Calculated properties

At the DFT (r2SCAN) level, LiCe2Ir4Si3 in P-4m2 shows a Ce 5d projected DOS at the Fermi level (states/eV per Ce atom) of 0.76, a Ce 4f projected DOS at the Fermi level (states/eV per Ce atom) of 2.30, an Ir 5d projected DOS at the Fermi level (states/eV per Ir atom) of 0.39 and a Si 3p projected DOS at the Fermi level (states/eV per Si atom) of 0.47.
At the DFT (r2SCAN) level, WRh5Pt6 in Immm shows a W 5d projected DOS at the Fermi level (states/eV per W atom) of 0.47, a Rh 4d projected DOS at the Fermi level (states/eV per Rh atom) of 1.46 and a Pt 5d projected DOS at the Fermi level (states/eV per Pt atom) of 0.94.
According to r2SCAN+rVV10, La₅P₄O in I4, tetragonal has a La 5d projected DOS at the Fermi level (states/eV per La atom) of 0.35, a La 4f projected DOS at the Fermi level (states/eV per La atom) of 0.044, a P 3p projected DOS at the Fermi level (states/eV per P atom) of 0.063 and an O 2p projected DOS at the Fermi level (states/eV per O atom) of 0.030.
At the DFT (r2SCAN) level, Bi₂CuPt₇Sb₂ in I4/mmm, tetragonal shows a Pt 5d projected DOS at the Fermi level (states/eV per Pt atom) of 0.49, a Cu 3d projected DOS at the Fermi level (states/eV per Cu atom) of 0.48, a Bi 6s projected DOS at the Fermi level (states/eV per Bi atom) of 0.051, a Bi 6p projected DOS at the Fermi level (states/eV per Bi atom) of 0.43, a Sb 5s projected DOS at the Fermi level (states/eV per Sb atom) of 0.048 and a Sb 5p projected DOS at the Fermi level (states/eV per Sb atom) of 0.55.
According to DFT (r2SCAN), RuCrV₄ in Cmmm, orthorhombic has a V 3d projected DOS at the Fermi level (states/eV per V atom) of 0.42, a Cr 3d projected DOS at the Fermi level (states/eV per Cr atom) of 0.31 and a Ru 4d projected DOS at the Fermi level (states/eV per Ru atom) of 0.13.
At the r2SCAN+rVV10 level, NbVTe4 in P2/m shows a Nb 4d projected DOS at the Fermi level (states/eV per Nb atom) of 0.42, a V 3d projected DOS at the Fermi level (states/eV per V atom) of 0.67, a Te 5s projected DOS at the Fermi level (states/eV per Te atom) of 0.005 and a Te 5p projected DOS at the Fermi level (states/eV per Te atom) of 0.15.
At the DFT (r2SCAN) level, Ga₅Y in Cmmm, orthorhombic shows an Y 4d projected DOS at the Fermi level (states/eV per Y atom) of 0.48, a Ga 4s projected DOS at the Fermi level (states/eV per Ga atom) of 0.081 and a Ga 4p projected DOS at the Fermi level (states/eV per Ga atom) of 0.27.
According to DFT (r2SCAN), TaTc in Pm-3m has a Ta 5d projected DOS at the Fermi level (states/eV per Ta atom) of 0.15 and a Tc 4d projected DOS at the Fermi level (states/eV per Tc atom) of 0.16.
According to DFT (r2SCAN), monoclinic V₆C₅ in C2/m, monoclinic has a V 3d projected DOS at the Fermi level (states/eV per V atom) of 0.97 and a C 2p projected DOS at the Fermi level (states/eV per C atom) of 0.055.
According to DFT (r2SCAN), Ti₃ScSr₄O₁₂ in Im3̄m, cubic has a Sr 4d projected DOS at the Fermi level (states/eV per Sr atom) of 0.024, a Sc 3d projected DOS at the Fermi level (states/eV per Sc atom) of 0.002, a Ti 3d projected DOS at the Fermi level (states/eV per Ti atom) of 0.004 and an O 2p projected DOS at the Fermi level (states/eV per O atom) of 0.46.
At the r2SCAN+rVV10 level, Hg5Sb2Br5 in P-1 shows a Hg 5d projected DOS at the Fermi level (states/eV per Hg atom) of 0.005, a Sb 5s projected DOS at the Fermi level (states/eV per Sb atom) of 0.037, a Sb 5p projected DOS at the Fermi level (states/eV per Sb atom) of 0.22 and a Br 4p projected DOS at the Fermi level (states/eV per Br atom) of 0.042.
According to DFT (r2SCAN), Au₂Pd₅Y in Pbam, orthorhombic has an Y 4d projected DOS at the Fermi level (states/eV per Y atom) of 0.21, a Pd 4d projected DOS at the Fermi level (states/eV per Pd atom) of 0.23 and an Au 5d projected DOS at the Fermi level (states/eV per Au atom) of 0.059.
According to DFT (r2SCAN), RhNi₂Ge in Fmmm, orthorhombic has a Ni 3d projected DOS at the Fermi level (states/eV per Ni atom) of 0.63, a Rh 4d projected DOS at the Fermi level (states/eV per Rh atom) of 0.56, a Ge 4s projected DOS at the Fermi level (states/eV per Ge atom) of 0.052 and a Ge 4p projected DOS at the Fermi level (states/eV per Ge atom) of 0.085.
At the DFT (r2SCAN) level, Cu₂Y₂B₂CN in P4mm, tetragonal shows an Y 4d projected DOS at the Fermi level (states/eV per Y atom) of 0.29, a Cu 3d projected DOS at the Fermi level (states/eV per Cu atom) of 0.10, a B 2p projected DOS at the Fermi level (states/eV per B atom) of 0.27, a C 2p projected DOS at the Fermi level (states/eV per C atom) of 0.13 and a N 2p projected DOS at the Fermi level (states/eV per N atom) of 0.10.
According to DFT (r2SCAN), Zn₃Pt₄CaSr₂ in P4̄m2, tetragonal has a Sr 4d projected DOS at the Fermi level (states/eV per Sr atom) of 0.40, a Ca 3d projected DOS at the Fermi level (states/eV per Ca atom) of 0.34, a Pt 5d projected DOS at the Fermi level (states/eV per Pt atom) of 0.14 and a Zn 3d projected DOS at the Fermi level (states/eV per Zn atom) of 0.008.
According to DFT (r2SCAN), Rh₃Ni₂La in P6/mmm, hexagonal has a La 5d projected DOS at the Fermi level (states/eV per La atom) of 0.24, a La 4f projected DOS at the Fermi level (states/eV per La atom) of 0.063, a Ni 3d projected DOS at the Fermi level (states/eV per Ni atom) of 0.94 and a Rh 4d projected DOS at the Fermi level (states/eV per Rh atom) of 0.99.